Calculations on an O atom (bonded to 2 In, 1 Ga and 1 Zn; 3.13 Å from the defect) at an O vacancy (charge 0; the missing O was bonded to 1 In, 1 Ga and 1 Zn; nearest metals Zn at 1.6 Å, Ga at 1.9 Å, In at 1.9 Å, Ga at 2.6 Å and Ga at 3.0 Å) in InGaZnO$_{4}$ with an amorphous structure with DFT-r2SCAN (remark: not checked against measurements; a learned potential made the glass; with the core hole its sign may differ) yield an O 1s BE shift (initial state only) vs. mean O BE of the defect-free film of -0.01 eV and an initial-state O 1s core-level binding energy shift relative to the same atom in the defect-free structure of -0.03 eV.